freestanding (101)-oriented HfO2 thin film 12 cation layers thick, cut from the ferroelectric orthorhombic Pca2_1 phase, polar c axis, OH⁻ groups added to the positive face and H⁺ ions to the negative face, 1 of each per 36 Å² surface cell | r2SCAN+rVV10 (remark: not checked against measurements) | avg. O bond length (O CN = 2, negative polar face) 1.97 Å | avg. O Bader charge (bound to 2 cations, negative polar face) -1.25 e | avg. O bond length (O CN = 3, negative polar face) 2.14 Å | avg. O Bader charge (bound to 3 cations, negative polar face) -1.32 e | ⟨d(M–OH)⟩ for μ_2-OH on the P− face 2.22 Å | avg. Bader partial charge of OH (bound to 2 cations, negative polar surface) -0.70 e